DFT results

Ag3O (space group P-31m)
functional: r2SCAN meta-GGA
formation enthalpy: -0.12 eV/atom